Calculated properties

We ran MACE-MPA-0 (machine-learned potential) on the Sn2CuAu (001) surface (Pnnm) (6.5 Å film) and found that its surface energy is 0.63 J/m2.
We ran DFT (PBE) on the PtSeTe (11-20) surface (P3m1) (7.8 Å film) (remark: doubtful: it includes the strain energy of another functional's geometry) and found that its surface energy is 0.84 J/m2.
We ran MACE-MPA-0 (machine-learned potential) on the NiPtSi2 (110) surface (P4mm) (4.6 Å film) and found that its surface energy is 0.79 J/m2.
We ran DFT (PBEsol) on the BaLi4P2 (110) surface (I4_1/amd) (8.2 Å film) and found that its surface energy is 0.79 J/m2.
We ran MACE-MPA-0 (machine-learned potential) on the monoclinic ZrO2 (001) surface (5.3 Å film) and found that its surface energy is 0.92 J/m2. When ZrO2 (monoclinic, P21/c) is measured, the mean surface energy is 3.4 J/m² (surface enthalpy, anhydrous surface, averaged over facets, calorimetry on nanoparticles).
We ran DFT (PBEsol) on the RhLiRb2Cl6 (10-10) surface (P-3m1) (11.9 Å film) and found that its surface energy is 0.11 J/m2.
We ran WC on the ZnMg2O3 (10-10) surface (P-3m1) (5.1 Å film) (remark: doubtful: it includes the strain energy of another functional's geometry) and found that its surface energy is 1.84 J/m2.
We ran DFT-LDA on the orthorhombic CoP (100) surface (5.0 Å film) (remark: doubtful: it includes the strain energy of another functional's geometry) and found that its surface energy is 2.63 J/m2.
When the NbVN2 (110) surface (Cmc2_1) (11.8 Å film) is calculated with DFT (PBE) (remark: doubtful: it includes the strain energy of another functional's geometry), the surface energy is 2.78 J/m2.
When the ordered CaCl1.5Br0.5 (11-20) surface (P-6m2) (9.4 Å film) is calculated with revPBE+D3(BJ) (remark: doubtful: it includes the strain energy of another functional's geometry), the surface energy is 0.19 J/m2.
We ran SevenNet-l3i5 (machine-learned potential) on the NiPtGeSi (100) surface (Pmn2_1) (3.6 Å film) and found that its surface energy is 0.95 J/m2.
When the (010) surface of GeSiP2 (Cm) (6.9 Å film) is calculated with DFT-LDA (remark: doubtful: it includes the strain energy of another functional's geometry), the surface energy is 0.85 J/m2.
We ran r2SCAN meta-GGA on the chalcopyrite MgSiAs2 (110) surface (I-42d) (4.2 Å film) and found that its surface energy is 0.64 J/m2.
We ran r2SCAN meta-GGA on the ordered Mg0.5Hg0.5S0.75Se0.25 (11-20) surface (R3m) (6.3 Å film) and found that its surface energy is 0.44 J/m2.
We ran PW91 on the Al2CuAg2 (001) surface (Immm) (13.6 Å film) (remark: doubtful: it includes the strain energy of another functional's geometry) and found that its surface energy is 1.16 J/m2.
We ran DFT (PBEsol) on the In2CaP2 (11-20) surface (P6_3/mmc) (6.0 Å film) and found that its surface energy is 0.94 J/m2.
We ran PET-MAD-S 1.6 (machine-learned potential) on the rock salt PbTe (001) surface (9.8 Å film) and found that its surface energy is 0.28 J/m2.
We ran WC on the InTe (110) surface (C2/m) (12.4 Å film) (remark: doubtful: it includes the strain energy of another functional's geometry) and found that its surface energy is 0.26 J/m2.
When the (110) surface of CrFeCoSi (F-43m) (4.0 Å film) is calculated with PET-OMat-S (machine-learned potential), the surface energy is 2.07 J/m2.
When the Cu2SrN2 (110) surface (P2/m) (7.5 Å film) is calculated with DFT (PBEsol), the surface energy is 0.35 J/m2.
When the GeSb2Te4 (10-11) surface (R-3m) (11.0 Å film) is calculated with DFT (PBEsol), the surface energy is 0.37 J/m2.
We ran r2SCAN+rVV10 on the (010) surface of Pt3NiSi4 (P21/m) (8.8 Å film) (remark: doubtful: it includes the strain energy of another functional's geometry) and found that its surface energy is 1.92 J/m2.
When the (11-20) surface of HgZnSeTe (P3m1) (4.3 Å film) is calculated with r2SCAN meta-GGA, the surface energy is 0.10 J/m2.
When the Cu2O (111) surface (Pn-3m) (10.0 Å film) is calculated with SevenNet-0 (machine-learned potential), the surface energy is 0.70 J/m2.